Calculated properties

Formula & Symmetry & Case & Theory & Remark & Result \\
\hline
bare Ir(111) surface & - & ordered monolayer of the carboxylic acid C13H10O2 (R-COOH → RCOO* + ½ H2, R = biphenyl-4-yl), packing density 4.49 molecules/nm², 2 per supercell & BEEF-vdW on rev-vdW-DF2 geometries & this kind of calculation missed its lab check; such changes were mostly too negative & change in work function on coating -2.31 eV \\
zinc-blende GaP & F-43m & Cd on Ga's site next to Cd on Ga's site, charge -1, spin 1/2, about C2v symmetry, nucleus: P with 4 Ga at 2.36 to 2.37 Å, 7.72 Å from the atom with the most spin, mean of 2 alike & DD-PBE0 on HSE06 geometries & - & net spin on the atom (in its Voronoi cell) 0.027 electrons \\